Computed values

Compound  Space group  Case  Method  Remark  Result
tetragonal Sr2RuNbO6  P4/mmm  -  PBE  doubtful: it includes the strain energy of another functional's geometry  enthalpy of formation -2.4 eV/atom
monoclinic AuSbV2O7  C2  +1.5% equibiaxial strain in (001)  PBEsol  -  elastic strain energy 0.912 meV/atom; mean in-plane stress (negative in compression) 0.922 GPa
rock-salt CuO  -  -  LDA  -  density of electronic states g(E) within roughly 0.4 eV on either side of the Fermi level 0.683 states/eV per atom; highest zone-center phonon frequency of the computed cell 410.3 1/cm
TlInTe5  I-4  I-4 order with 33% unlike pairs  PBE0  doubtful: it includes the strain energy of another functional's geometry  configurational energy relative to the ordered I-4 structure containing 100% unlike pairs 0.538 meV/atom
monoclinic InAl2GaPAs3  Pm  -  GW (G₀W₀@PBE)  -  calculated VBM–CBM gap 1.7 eV
Ba2TiPbO6  Amm2  -0.75% biaxial strain in the (001) plane  r2SCAN  -  elastic strain energy 1.583 meV/atom; mean in-plane stress (negative in compression) -2.041 GPa
trigonal ordered Ga0.5Al0.5N  P3m1  -  revPBE  -  calculated lowest direct band-gap energy E_dir 3.112 eV
rhombohedral LaLuB6C6  R3m  -  PBEsol  -  ρ 5.570 g/cm³; average distance from each atom to its closest neighbor 1.661 Å; lattice parameter a 6.099 Å; ⟨dNN⟩ (Lu site, 6-fold coordination) 2.531 Å